DFT results

HSE06 gives Zr at the Hf position (Zr_Hf) in baddeleyite-type HfO2 (charge -1, spin 1/2, about C1 symmetry, nucleus: Hf with 7 O at 2.04 to 2.26 Å, 3.41 Å from the atom with the most spin) (remark: hardly checked against measurements for such a metal; the orbital term is left out, and may be large; the isotropic part lacks core polarization) a ¹⁷⁷Hf Fermi contact hyperfine interaction of 6.93 MHz and a dipolar ¹⁷⁷Hf hyperfine coupling constant T (A∥ = a_iso + 2T) of 0.20 MHz.